Calculated properties

Within PBEsol + a Boltzmann size-effect model, MoPt2 in Immm, #71 ((011) top surface, current along [100], single crystal with fully diffuse surfaces) (remark: not checked against measurements; its bulk resistivity comes from a calculation that missed its lab check; the lattice has imaginary phonons at 295 K in one or more functionals) is found to have a thin-film resistivity at 295 K (5 nm thick) of 12.5 μΩ cm, a thin-film resistivity at 295 K (10 nm thick) of 10.4 μΩ cm and a thin-film resistivity at 295 K (20 nm thick) of 9.34 μΩ cm.
LuNi2Si2 in I4/mmm, #139 ((001) top surface, current in that plane and perpendicular to [100], single crystal with fully diffuse surfaces) was studied in r²SCAN + a Boltzmann size-effect model (remark: not checked against measurements; its bulk resistivity comes from a calculation that missed its lab check), where its thin-film resistivity at 295 K (5 nm thick) equals 32.3 μΩ cm, its thin-film resistivity at 295 K (10 nm thick) equals 26.8 μΩ cm and its thin-film resistivity at 295 K (20 nm thick) equals 23.7 μΩ cm.
Within r²SCAN + a Boltzmann size-effect model, MgAlSi in Pnma, #62 ((110) top surface, current along [1-10], single crystal with fully diffuse surfaces) (remark: not checked against measurements; its bulk resistivity comes from a calculation that missed its lab check) is found to have a thin-film resistivity at 295 K (5 nm thick) of 66.4 μΩ cm, a thin-film resistivity at 295 K (10 nm thick) of 47.7 μΩ cm and a thin-film resistivity at 295 K (20 nm thick) of 37.7 μΩ cm.
RuSb in Pnma, #62 ((011) top surface, current in that plane and perpendicular to [100], single crystal with fully diffuse surfaces) was studied in r²SCAN + a Boltzmann size-effect model (remark: not checked against measurements; its bulk resistivity comes from a calculation that missed its lab check), where its thin-film resistivity at 295 K (5 nm thick) equals 79.2 μΩ cm, its thin-film resistivity at 295 K (10 nm thick) equals 70.4 μΩ cm and its thin-film resistivity at 295 K (20 nm thick) equals 66.3 μΩ cm.
MgCuSn in F-43m, #216 ((001) top surface, current in that plane and perpendicular to [110], single crystal with fully diffuse surfaces) was studied in r²SCAN + a Boltzmann size-effect model (remark: not checked against measurements; its bulk resistivity comes from a calculation that missed its lab check), where its thin-film resistivity at 295 K (5 nm thick) equals 15.5 μΩ cm, its thin-film resistivity at 295 K (10 nm thick) equals 11.2 μΩ cm and its thin-film resistivity at 295 K (20 nm thick) equals 8.57 μΩ cm.
Within r²SCAN + a Boltzmann size-effect model, Mg2Ni3Si Laves phase ((0001) top surface, current in that plane and perpendicular to [11-20], single crystal with fully diffuse surfaces) (remark: not checked against measurements; its bulk resistivity comes from a calculation that missed its lab check) is found to have a thin-film resistivity at 295 K (5 nm thick) of 68.3 μΩ cm, a thin-film resistivity at 295 K (10 nm thick) of 47.9 μΩ cm and a thin-film resistivity at 295 K (20 nm thick) of 35.8 μΩ cm.
Within PBEsol + a Boltzmann size-effect model, Mg2Rh in I4/mmm, #139 (averaged over orientations, single crystal with fully diffuse surfaces) (remark: not checked against measurements; its bulk resistivity comes from a calculation that missed its lab check) is found to have a thin-film resistivity at 295 K (5 nm thick) of 18.0 μΩ cm, a thin-film resistivity at 295 K (10 nm thick) of 12.5 μΩ cm, a thin-film resistivity at 295 K (20 nm thick) of 9.47 μΩ cm and a thin-film resistivity at 295 K (50 nm thick) of 7.50 μΩ cm.
β-MoB ((110) top surface, current in that plane and perpendicular to [001], single crystal with fully diffuse surfaces) was studied in r²SCAN + a Boltzmann size-effect model (remark: not checked against measurements; its bulk resistivity comes from a calculation that missed its lab check), where its thin-film resistivity at 295 K (5 nm thick) equals 20.5 μΩ cm, its thin-film resistivity at 295 K (10 nm thick) equals 16.6 μΩ cm and its thin-film resistivity at 295 K (20 nm thick) equals 14.6 μΩ cm.
antifluorite Ir2P ((001) top surface, current along [110], single crystal with fully diffuse surfaces) was studied in r²SCAN + a Boltzmann size-effect model (remark: not checked against measurements; its bulk resistivity comes from a calculation that missed its lab check; the lattice has imaginary phonons at 295 K in one or more functionals), where its thin-film resistivity at 295 K (5 nm thick) equals 10.8 μΩ cm, its thin-film resistivity at 295 K (10 nm thick) equals 7.48 μΩ cm and its thin-film resistivity at 295 K (20 nm thick) equals 5.62 μΩ cm.
CaAg in Cmcm, #63 ((001) top surface, current in that plane and perpendicular to [100], single crystal with fully diffuse surfaces) was studied in r²SCAN + a Boltzmann size-effect model (remark: not checked against measurements; its bulk resistivity comes from a calculation that missed its lab check), where its thin-film resistivity at 295 K (5 nm thick) equals 32.7 μΩ cm, its thin-film resistivity at 295 K (10 nm thick) equals 24.5 μΩ cm and its thin-film resistivity at 295 K (20 nm thick) equals 19.2 μΩ cm.
Within r²SCAN + a Boltzmann size-effect model, D022 Al3Ti in I4/mmm, #139 ((001) top surface, current along [100], single crystal with fully diffuse surfaces, D022 structure) (remark: not checked against measurements; its bulk resistivity comes from a calculation that missed its lab check) is found to have a thin-film resistivity at 295 K (5 nm thick) of 19.8 μΩ cm, a thin-film resistivity at 295 K (10 nm thick) of 14.8 μΩ cm and a thin-film resistivity at 295 K (20 nm thick) of 11.9 μΩ cm.
Within PBEsol + a Boltzmann size-effect model, hexagonal HfRuP ((10-11) top surface, current in that plane and perpendicular to [-12-10], single crystal with fully diffuse surfaces) (remark: not checked against measurements; its bulk resistivity comes from a calculation that missed its lab check; the lattice has imaginary phonons at 295 K in one or more functionals; the mean free path is too short for Boltzmann transport to be reliable) is found to have a thin-film resistivity at 295 K (5 nm thick) of 349 μΩ cm, a thin-film resistivity at 295 K (10 nm thick) of 331 μΩ cm and a thin-film resistivity at 295 K (20 nm thick) of 322 μΩ cm.
Within RPBE + a Boltzmann size-effect model, NiAs-type NiBi (averaged over orientations, single crystal with fully diffuse surfaces) (remark: not checked against measurements; its bulk resistivity comes from a calculation that missed its lab check) is found to have a thin-film resistivity at 295 K (5 nm thick) of 20.8 μΩ cm, a thin-film resistivity at 295 K (10 nm thick) of 16.2 μΩ cm, a thin-film resistivity at 295 K (20 nm thick) of 13.7 μΩ cm and a thin-film resistivity at 295 K (50 nm thick) of 12.3 μΩ cm.
Within r²SCAN + a Boltzmann size-effect model, NbRh3 in Pm-3m, #221 ((111) top surface, current in that plane and perpendicular to [10-1], single crystal with fully diffuse surfaces) (remark: not checked against measurements; its bulk resistivity comes from a calculation that missed its lab check) is found to have a thin-film resistivity at 295 K (5 nm thick) of 18.0 μΩ cm, a thin-film resistivity at 295 K (10 nm thick) of 13.5 μΩ cm and a thin-film resistivity at 295 K (20 nm thick) of 11.0 μΩ cm.
TiPt8 in I4/mmm, #139 ((111) top surface, current in that plane and perpendicular to [10-1], single crystal with fully diffuse surfaces) was studied in r²SCAN + a Boltzmann size-effect model (remark: not checked against measurements; its bulk resistivity comes from a calculation that missed its lab check), where its thin-film resistivity at 295 K (5 nm thick) equals 21.8 μΩ cm, its thin-film resistivity at 295 K (10 nm thick) equals 17.2 μΩ cm and its thin-film resistivity at 295 K (20 nm thick) equals 14.8 μΩ cm.
delta-Ni2Al3 ((10-11) top surface, current in that plane and perpendicular to [-12-10], single crystal with fully diffuse surfaces) was studied in r²SCAN + a Boltzmann size-effect model (remark: not checked against measurements; its bulk resistivity comes from a calculation that missed its lab check), where its thin-film resistivity at 295 K (5 nm thick) equals 27.2 μΩ cm, its thin-film resistivity at 295 K (10 nm thick) equals 17.2 μΩ cm and its thin-film resistivity at 295 K (20 nm thick) equals 11.7 μΩ cm.
Within r²SCAN + a Boltzmann size-effect model, NaTl-type LiZn ((110) top surface, current along [1-10], single crystal with fully diffuse surfaces) (remark: not checked against measurements; its bulk resistivity comes from a calculation that missed its lab check) is found to have a thin-film resistivity at 295 K (5 nm thick) of 13.6 μΩ cm, a thin-film resistivity at 295 K (10 nm thick) of 10.7 μΩ cm and a thin-film resistivity at 295 K (20 nm thick) of 8.97 μΩ cm.
Within r²SCAN with spin–orbit coupling + a Boltzmann size-effect model, Zr2Al in I4/mcm (averaged over orientations, single crystal with fully diffuse surfaces) (remark: not checked against measurements; its bulk resistivity comes from a calculation that missed its lab check) is found to have a thin-film resistivity at 295 K (5 nm thick) of 59.3 μΩ cm, a thin-film resistivity at 295 K (10 nm thick) of 52.1 μΩ cm, a thin-film resistivity at 295 K (20 nm thick) of 48.8 μΩ cm and a thin-film resistivity at 295 K (50 nm thick) of 46.9 μΩ cm.
D0a Cu3Al ((010) top surface, current along [100], single crystal with fully diffuse surfaces, with the a axis shorter than b) was studied in r²SCAN + a Boltzmann size-effect model (remark: not checked against measurements; its bulk resistivity comes from a calculation that missed its lab check), where its thin-film resistivity at 295 K (5 nm thick) equals 11.8 μΩ cm, its thin-film resistivity at 295 K (10 nm thick) equals 7.72 μΩ cm and its thin-film resistivity at 295 K (20 nm thick) equals 5.54 μΩ cm.
Within r²SCAN + a Boltzmann size-effect model, Ni2B in I4/mcm, #140 ((111) top surface, current along [10-1], single crystal with fully diffuse surfaces) (remark: not checked against measurements; its bulk resistivity comes from a calculation that missed its lab check) is found to have a thin-film resistivity at 295 K (5 nm thick) of 16.7 μΩ cm, a thin-film resistivity at 295 K (10 nm thick) of 12.4 μΩ cm and a thin-film resistivity at 295 K (20 nm thick) of 10.2 μΩ cm.
WC-type MoP (averaged over orientations, single crystal with fully diffuse surfaces) was studied in RPBE + a Boltzmann size-effect model (remark: not checked against measurements; its bulk resistivity comes from a calculation that missed its lab check), where its thin-film resistivity at 295 K (5 nm thick) equals 22.7 μΩ cm, its thin-film resistivity at 295 K (10 nm thick) equals 17.3 μΩ cm, its thin-film resistivity at 295 K (20 nm thick) equals 14.4 μΩ cm and its thin-film resistivity at 295 K (50 nm thick) equals 12.7 μΩ cm.
Within r²SCAN + a Boltzmann size-effect model, MnP-type RhSi ((101) top surface, current along [010], single crystal with fully diffuse surfaces) (remark: not checked against measurements; its bulk resistivity comes from a calculation that missed its lab check) is found to have a thin-film resistivity at 295 K (5 nm thick) of 31.2 μΩ cm, a thin-film resistivity at 295 K (10 nm thick) of 27.3 μΩ cm and a thin-film resistivity at 295 K (20 nm thick) of 25.4 μΩ cm.
Within r²SCAN + a Boltzmann size-effect model, LiIr in P-6m2 ((11-20) top surface, current in that plane and perpendicular to [0001], single crystal with fully diffuse surfaces) (remark: not checked against measurements; its bulk resistivity comes from a calculation that missed its lab check) is found to have a thin-film resistivity at 295 K (5 nm thick) of 13.3 μΩ cm, a thin-film resistivity at 295 K (10 nm thick) of 9.71 μΩ cm and a thin-film resistivity at 295 K (20 nm thick) of 7.94 μΩ cm.
breithauptite (NiSb) in P63/mmc ((10-11) top surface, current in that plane and perpendicular to [-12-10], single crystal with fully diffuse surfaces) was studied in r²SCAN + a Boltzmann size-effect model (remark: not checked against measurements; its bulk resistivity comes from a calculation that missed its lab check), where its thin-film resistivity at 295 K (5 nm thick) equals 17.9 μΩ cm, its thin-film resistivity at 295 K (10 nm thick) equals 13.3 μΩ cm and its thin-film resistivity at 295 K (20 nm thick) equals 10.9 μΩ cm.
Cu2HfIn in Fm-3m ((001) top surface, current along [110], single crystal with fully diffuse surfaces) was studied in r²SCAN + a Boltzmann size-effect model (remark: not checked against measurements; its bulk resistivity comes from a calculation that missed its lab check), where its thin-film resistivity at 295 K (5 nm thick) equals 21.6 μΩ cm, its thin-film resistivity at 295 K (10 nm thick) equals 17.5 μΩ cm and its thin-film resistivity at 295 K (20 nm thick) equals 15.1 μΩ cm.
Ru2Al3 in I4/mmm (averaged over orientations, single crystal with fully diffuse surfaces) was studied in PBEsol + a Boltzmann size-effect model (remark: not checked against measurements; its bulk resistivity comes from a calculation that missed its lab check), where its thin-film resistivity at 295 K (5 nm thick) equals 31.3 μΩ cm, its thin-film resistivity at 295 K (10 nm thick) equals 22.2 μΩ cm, its thin-film resistivity at 295 K (20 nm thick) equals 17.1 μΩ cm and its thin-film resistivity at 295 K (50 nm thick) equals 13.8 μΩ cm.
Within r²SCAN + a Boltzmann size-effect model, Li in Fm-3m, #225 ((001) top surface, current in that plane and perpendicular to [110], single crystal with fully diffuse surfaces) is found to have a thin-film resistivity at 295 K (5 nm thick) of 15.5 μΩ cm, a thin-film resistivity at 295 K (10 nm thick) of 12.3 μΩ cm and a thin-film resistivity at 295 K (20 nm thick) of 10.5 μΩ cm.
LiNi2Si in Fm-3m (averaged over orientations, single crystal with fully diffuse surfaces) was studied in RPBE + a Boltzmann size-effect model (remark: not checked against measurements; its bulk resistivity comes from a calculation that missed its lab check), where its thin-film resistivity at 295 K (5 nm thick) equals 13.8 μΩ cm, its thin-film resistivity at 295 K (10 nm thick) equals 10.5 μΩ cm, its thin-film resistivity at 295 K (20 nm thick) equals 8.73 μΩ cm and its thin-film resistivity at 295 K (50 nm thick) equals 7.58 μΩ cm.
Within r²SCAN + a Boltzmann size-effect model, Ca2MgPt2 in Immm, #71 ((001) top surface, current in that plane and perpendicular to [100], single crystal with fully diffuse surfaces) (remark: not checked against measurements; its bulk resistivity comes from a calculation that missed its lab check) is found to have a thin-film resistivity at 295 K (5 nm thick) of 14.4 μΩ cm, a thin-film resistivity at 295 K (10 nm thick) of 11.7 μΩ cm and a thin-film resistivity at 295 K (20 nm thick) of 10.1 μΩ cm.
Within r²SCAN + a Boltzmann size-effect model, MgNiGe in Pnma, #62 ((010) top surface, current along [100], single crystal with fully diffuse surfaces) (remark: not checked against measurements; its bulk resistivity comes from a calculation that missed its lab check) is found to have a thin-film resistivity at 295 K (5 nm thick) of 57.6 μΩ cm, a thin-film resistivity at 295 K (10 nm thick) of 44.9 μΩ cm and a thin-film resistivity at 295 K (20 nm thick) of 37.7 μΩ cm.
CrB-type TaB ((001) top surface, current along [100], single crystal with fully diffuse surfaces) was studied in r²SCAN + a Boltzmann size-effect model (remark: not checked against measurements; its bulk resistivity comes from a calculation that missed its lab check), where its thin-film resistivity at 295 K (5 nm thick) equals 34.6 μΩ cm, its thin-film resistivity at 295 K (10 nm thick) equals 24.0 μΩ cm and its thin-film resistivity at 295 K (20 nm thick) equals 17.9 μΩ cm.
TiRh3 in Pm-3m ((001) top surface, current along [100], single crystal with fully diffuse surfaces) was studied in r²SCAN + a Boltzmann size-effect model (remark: not checked against measurements; its bulk resistivity comes from a calculation that missed its lab check), where its thin-film resistivity at 295 K (5 nm thick) equals 19.0 μΩ cm, its thin-film resistivity at 295 K (10 nm thick) equals 15.5 μΩ cm and its thin-film resistivity at 295 K (20 nm thick) equals 13.7 μΩ cm.